Formula & Space group & Case & Theory & Remark & Result \\
\hline
ordered Ga0.25Al0.75N & P3m1 & +1.6% uniaxial strain along [0001], other dimensions held & WC & - & energy difference ΔE with respect to the unstrained lattice 3.175 meV/atom; longitudinal stress in uniaxial tension (+) or compression (−) 5.834 GPa \\
InBAs2 & P-4m2 & +4.5% biaxial strain in the (001) plane & PET-OMAD-S (machine-learned potential) & - & energy difference ΔE with respect to the unstrained lattice 24.51 meV/atom; half-trace of the in-plane stress tensor (compression negative) 4.660 GPa \\
HfSeTe & - & sheet, +3% biaxial strain in its plane & PBE & - & energy difference ΔE with respect to the unstrained lattice 13.73 meV/atom; average in-plane stress σ2D (+ tensile, − compressive) 1.751 N/m \\
WSe3 & P4/mbm & +1.5% biaxial strain in the (001) plane & PBE+D3(BJ) & - & energy difference ΔE with respect to the unstrained lattice 0.761 meV/atom; half-trace of the in-plane stress tensor (compression negative) 0.266 GPa \\
RbGeBrI2 & Cm & +2.4% uniaxial strain along [001] & PET-OMat-S (machine-learned potential) & - & energy difference ΔE with respect to the unstrained lattice 0.758 meV/atom; longitudinal stress in uniaxial tension (+) or compression (−) 0.224 GPa \\
Sr2ZrVO6 & P4/mmm & +1.5% biaxial strain in the (001) plane & PBEsol & doubtful: it includes the strain energy of another functional's geometry & energy difference ΔE with respect to the unstrained lattice 14.02 meV/atom \\
TiO2(B) & C2/m & +1.5% biaxial strain in the (001) plane & GFN1-xTB (tight binding) & - & energy difference ΔE with respect to the unstrained lattice 4.189 meV/atom; half-trace of the in-plane stress tensor (compression negative) 4.087 GPa \\
TiZr2S6 & - & sheet, -1.2% uniaxial strain in its plane, at right angles to a shortest lattice vector & PET-OMAD-S (machine-learned potential) & - & energy difference ΔE with respect to the unstrained lattice 1.168 meV/atom; uniaxial membrane stress (negative in compression) -0.870 N/m \\
GaAlNP & Pmm2 & +1% uniaxial strain along [100] & TPSS & doubtful: it includes the strain energy of another functional's geometry & energy difference ΔE with respect to the unstrained lattice 1.474 meV/atom \\
rock-salt AgCl & - & -3% biaxial strain in the (111) plane & PBE+D3(BJ) & - & energy difference ΔE with respect to the unstrained lattice 2.287 meV/atom; half-trace of the in-plane stress tensor (compression negative) -0.630 GPa \\
AlTaO4 & C2/c & +1.5% biaxial strain in the (001) plane & PBEsol & - & energy difference ΔE with respect to the unstrained lattice 2.001 meV/atom; half-trace of the in-plane stress tensor (compression negative) 2.066 GPa \\
Ta3AlC2 & P6_3/mmc & +1% biaxial strain in the (0001) plane & PET-OMAD-S (machine-learned potential) & - & energy difference ΔE with respect to the unstrained lattice 2.534 meV/atom; half-trace of the in-plane stress tensor (compression negative) 3.004 GPa \\
Ge2Si & P3m1 & -1% uniaxial strain along [11-20] & PBEsol & - & energy difference ΔE with respect to the unstrained lattice 1.010 meV/atom; longitudinal stress in uniaxial tension (+) or compression (−) -1.386 GPa \\
Zr3Al3C5 & P6_3/mmc & -0.5% uniaxial strain along [1-100] & PET-OMat-S (machine-learned potential) & - & energy difference ΔE with respect to the unstrained lattice 0.328 meV/atom; longitudinal stress in uniaxial tension (+) or compression (−) -1.724 GPa \\
B2 NiAl & - & -0.75% biaxial strain in the (001) plane & EAM (force field) & - & energy difference ΔE with respect to the unstrained lattice 0.469 meV/atom; half-trace of the in-plane stress tensor (compression negative) -0.874 GPa \\
Ca3CdO4 & Cmmm & -0.5% uniaxial strain along [100] & r2SCAN & - & energy difference ΔE with respect to the unstrained lattice 0.227 meV/atom; longitudinal stress in uniaxial tension (+) or compression (−) -0.896 GPa \\